{"compound": "Cu3Au-type ZnPt3", "system": "in the CoPt3 lattice", "method": "HSE", "remark": "without LO-TO splitting", "top zone-centre optical mode [cm-1]": 202}